First-principles data

## GaN, Sn–Li defect pair (SnGa–LiGa), charge -1, atom: Li with 4 N at 2.00 to 2.05 Å, part of the defect
DFT-r2SCAN results
Li Bader charge q (ground state): 0.83 e

## IrAl (space group Pm-3m), Al-site Li (LiAl)
DFT-r2SCAN results
partial charge on lithium from Bader analysis: 0.85 e
atomic magnetic moment of lithium: 0 μ_B
trace of the relaxation volume tensor: -3.6 Å3
nearest Li–Ir separation: 2.61 Å
nearest Li–Al separation: 2.95 Å

## monoclinic HfO2 (space group P21/c), La on Hf's site next to interstitial Li, charge 0, atom: Li with 4 O at 1.82 to 1.99 Å and 4 Hf at 2.50 to 2.82 Å, part of the defect
DFT-r2SCAN results
Li Bader charge q (ground state): 0.82 e

## ZrC (space group Fm-3m), interstitial Li
DFT-r2SCAN results
partial charge on lithium from Bader analysis: 0.78 e
atomic magnetic moment of lithium: 0 μ_B
trace of the relaxation volume tensor: 7.9 Å3
nearest Li–C separation: 2.03 Å
nearest Li–Zr separation: 2.22 Å

## IrO2 (space group P42/mnm), interstitial Li
DFT-r2SCAN results
partial charge on lithium from Bader analysis: 0.86 e
atomic magnetic moment of lithium: 0 μ_B
trace of the relaxation volume tensor: 5.1 Å3
nearest Li–O separation: 1.84 Å

## Ta (space group Im-3m), substitutional Li (LiTa)
DFT-r2SCAN results
partial charge on lithium from Bader analysis: 0.82 e
atomic magnetic moment of lithium: 0 μ_B
trace of the relaxation volume tensor: -2.9 Å3
nearest Li–Ta separation: 2.86 Å

## NiSi₂ (space group Fm-3m), Li diffusion via vacancies, Si-site substitutional–vacancy pair, vacancy also on the Si site
DFT-r2SCAN results
q_Bader(Li) at the transition state: 0.84 e
m_Li at the TS: 0 μ_B
relaxation volume ΔV_rel at the transition state: -9.4 Å3
minimum Li-Ni distance at the transition state: 2.44 Å
minimum Li-Si distance at the transition state: 2.60 Å

## beta-Ga₂O₃ (space group C2/m), Li–In defect pair (Liᵢ–In_Ga), charge +1, on the Ga site with 6 O at 1.94 to 2.07 Å, atom: Li with 4 O at 1.74 to 2.28 Å and 3 Ga at 2.33 to 2.56 Å, part of the defect
DFT-r2SCAN results
Li Bader charge q (ground state): 0.82 e

## TiSi (space group Pnma), Li interstitial (Liᵢ)
DFT-r2SCAN results
partial charge on lithium from Bader analysis: 0.76 e
atomic magnetic moment of lithium: 0 μ_B
trace of the relaxation volume tensor: 9.7 Å3
nearest Li–Ti separation: 2.24 Å
nearest Li–Si separation: 2.32 Å